Task: estimate the LDA (VWN) result for the manganese chromium cobalt germanide Mn5Cr3Co4Ge4 (space group P-43m) (remark: doubtful).
Answer: net magnetic moment 0.6 μB per atom

Task: estimate the LDA result for the barium iridium bismuth oxide Ba2IrBiO6 (space group P-1).
Answer: net magnetic moment 0.2 μB per atom

Task: estimate the r²SCAN result for the (11-20) surface of Fe3CoNi3 (space group R3m) (6.2 Å film).
Answer: net magnetic moment 1.9 μB per atom

Task: estimate the r²SCAN result for the (1 1 0) face of V-Rh compound V4Rh5 (space group I4/mmm) (thickness t = 11.3 Å).
Answer: net magnetic moment 0.5 μB per atom

Task: estimate the r2SCAN+rVV10 result for the (110) surface of Sc4NbCo5 (space group P4/mmm) (8.7 Å film).
Answer: net magnetic moment 0.2 μB per atom

Q: What does GGA-PBEsol give for the (1 1 0) face of barium calcium iron oxide Ba2CaFeO6 (space group Fm-3m) (thickness t = 8.7 Å)?
A: The net magnetic moment is 0.4 μB per atom.

When Ni3Fe (Cu3Au type, Pm-3m) is measured, the saturation moment per atom is 1.2 μB (ordered, approximate).
Q: What does PBEsol+SOC give for Ni3Fe (space group P4/mmm)?
A: The net magnetic moment is 1.1 μB per atom.

Task: estimate the HSE result for the (10-10) face of iron cobalt silicide FeCoSi (space group P-62m) (thickness t = 5.1 Å).
Answer: net magnetic moment 1.4 μB per atom

Task: estimate the GGA-PBEsol result for a (110)-oriented slab of V-Fe-Pt compound VFe2Pt3 (t_film ≈ 8 Å, surface ∥ parent {110}_tet, Os replacing the outermost Fe) (remark: doubtful).
Answer: net magnetic moment 0.4 μB per atom

Q: What does LDA+U give for CuUPO (space group P4/nmm)?
A: The net magnetic moment is 0.5 μB per atom.

Task: estimate the optPBE-vdW result for FePdNi4 (space group C2/m).
Answer: net magnetic moment 0.9 μB per atom

Task: estimate the rVV10 result for a 2D slab of lithium osmium chloride Li2OsCl6 (space group R-3) (1L nanosheet).
Answer: net magnetic moment 0.2 μB per atom

Task: estimate the r²SCAN result for FeTa2O6 (space group C2/m).
Answer: net magnetic moment 0.4 μB per atom

Q: What does r2SCAN+rVV10 give for the (1 1 0) face of manganese aluminum silicide Mn2AlSi (space group P4/mmm) (thickness t = 4.1 Å)?
A: The net magnetic moment is 1.6 μB per atom.

Task: estimate the HSE result for the (1 1 0) face of manganese bismuth oxide MnBiO4 (space group I41/amd) (thickness t = 7.7 Å).
Answer: net magnetic moment 0.3 μB per atom

Task: estimate the r²SCAN result for the (0 0 1) face of rhenium chromium oxide ReCr2O6 (space group P42/mnm) (thickness t = 9.0 Å).
Answer: net magnetic moment 0.8 μB per atom

Task: estimate the r²SCAN result for the Co-Ni-Cu compound Co2Ni2Cu3 (space group Cm).
Answer: net magnetic moment 0.7 μB per atom

Q: What does GGA-PBEsol give for the (100) surface of NpPd2Ge2 (space group I4/mmm) (8.2 Å film)?
A: The net magnetic moment is 0.9 μB per atom.

Q: What does LDA give for the (10-11) face of Co-Ga-Al compound Co3Ga2Al2 (space group R-3m) (thickness t = 10.2 Å)?
A: The net magnetic moment is 0.0 μB per atom.

Task: estimate the PBEsol+U+SOC result for the manganese platinum selenide MnPt2Se6 (space group C2/m).
Answer: net magnetic moment 0.3 μB per atom

Q: What does r²SCAN give for MnFeCo3Ni2Pd (space group P-1)?
A: The net magnetic moment is 1.7 μB per atom.

Q: What does PBEsol+SOC give for the (1 1 0) face of Y-Ru-Co compound Y2RuCo (space group Fm-3m) (thickness t = 7.1 Å)?
A: The net magnetic moment is 0.2 μB per atom.

Task: estimate the optPBE-vdW result for the (1 1 0) face of Ti-Mn-Fe-Pt compound TiMnFePt (space group F-43m) (thickness t = 8.5 Å) (remark: doubtful).
Answer: net magnetic moment 1.1 μB per atom

Q: What does PBEsol+SOC give for the terbium nickel phosphide TbNi2P2 (space group I4/mmm)?
A: The net magnetic moment is 1.2 μB per atom.